DFT results

tetragonal Cs2InCl5 (P4/mmm)
functional: vdW-DF2
remark: without LO-TO splitting
highest-frequency Γ mode without LO–TO splitting: 243 1/cm

trigonal CsKSn2As2 (P3m1)
functional: PBEsol
remark: without LO-TO splitting
highest-frequency Γ mode without LO–TO splitting: 208 1/cm

cubic MgPd2Ag (F-43m)
functional: EAM (force field)
remark: without LO-TO splitting
highest-frequency Γ mode without LO–TO splitting: 312 1/cm

orthorhombic Ti2Co2Al (Immm)
functional: PBEsol
remark: without LO-TO splitting
highest-frequency Γ mode without LO–TO splitting: 402 1/cm

monoclinic Y5HfN6 (C2/m)
functional: MACE-MPA-0 (machine-learned potential)
remark: without LO-TO splitting
highest-frequency Γ mode without LO–TO splitting: 557 1/cm

orthorhombic VRuPdSi3 (Pmm2)
functional: MACE-MPA-0 (machine-learned potential)
remark: without LO-TO splitting
highest-frequency Γ mode without LO–TO splitting: 304 1/cm

TaMoNiAl (F-43m)
functional: SOGGA
remark: without LO-TO splitting
highest-frequency Γ mode without LO–TO splitting: 307 1/cm

monoclinic C10H9NO2 (P21), pressurized to 1 GPa
functional: r2SCAN+D3(BJ)
remark: without LO-TO splitting
highest-frequency Γ mode without LO–TO splitting: 3219 1/cm

tetragonal Ta5WCo4 (P4/mmm)
functional: HSE06
remark: without LO-TO splitting
highest-frequency Γ mode without LO–TO splitting: 233 1/cm

tetragonal VTa8 (I4/mmm)
functional: PET-OMat-S (machine-learned potential)
remark: without LO-TO splitting
highest-frequency Γ mode without LO–TO splitting: 188 1/cm

hexagonal Cs4Rb2SbP (P-6m2)
functional: r²SCAN
remark: without LO-TO splitting
highest-frequency Γ mode without LO–TO splitting: 122 1/cm

hexagonal MoNi3Co2 (P-6m2)
functional: MACE-MPA-0 (machine-learned potential)
remark: without LO-TO splitting
highest-frequency Γ mode without LO–TO splitting: 259 1/cm

tetragonal Pd2AgGe (P4/mmm)
functional: MACE-MPA-0 (machine-learned potential)
remark: without LO-TO splitting
highest-frequency Γ mode without LO–TO splitting: 184 1/cm

hexagonal ScTiZr6 (P-6m2)
functional: PET-OMat-S (machine-learned potential)
remark: without LO-TO splitting
highest-frequency Γ mode without LO–TO splitting: 207 1/cm

monoclinic C2As2F12N2Te4 (P21/c)
functional: rVV10
remark: without LO-TO splitting
highest-frequency Γ mode without LO–TO splitting: 2295 1/cm

Hf8Si (I4/mmm)
functional: MACE-MPA-0 (machine-learned potential)
remark: without LO-TO splitting
highest-frequency Γ mode without LO–TO splitting: 206 1/cm